DFT-PBEsol run on AuBrCsRb (F-43m) finished: calculated direct gap Eg,dir = 3.160 eV
hybrid DFT (HSE06) run on CdMgTe2 (P-4m2), at a pressure of 1 GPa finished: volume = 33.6 Å^3/atom
PET-MAD-S 1.6 (machine-learned potential) run on Mg2SSe (P-4m2), +1.2% uniaxial strain parallel to [001] finished: volume = 24.5 Å^3/atom
DFT (LDA) run on GaO8V3 (Cm) finished: largest local magnetic moment (spin contribution) = 0.989 μB
DFT-PBEsol run on KLiSTe4 (I-4) (remark: doubtful: it relaxed to a cell whose proportions differ from the given one's by over 8%) finished: volume = 34.0 Å^3/atom
hybrid DFT (HSE06) run on Mg3O4Sr (Cmmm) finished: calculated band-gap energy = 4.82 eV
optB88-vdW run on IrRh (P-6m2) finished: lowest optical phonon frequency at Γ (imaginary shown as negative) = 136.7 cm⁻¹
DFT-PBEsol run on AlGaNb6 (Pm-3) finished: formation enthalpy = -0.20 eV per atom
DFT (r2SCAN) run on GePtSi (Pmn2_1) finished: volume = 16.8 Å^3/atom
rMS-RPBEl run on Cu2Mg6Pd (P-3m1) finished: formation enthalpy = -0.17 eV per atom
AK13 run on Ag2NaIrH6 (Fm-3m) finished: one-third of the trace of the high-frequency dielectric tensor = 4.343, zero-frequency electronic refractive index (directional average) = 2.084, optical birefringence (extraordinary minus ordinary) = 0.000
DFT-PBEsol run on Fe2MnNi (I4/mmm), -1% equibiaxial strain in (001) (remark: doubtful; without LO-TO splitting) finished: ω_max(Γ) = 289 cm⁻¹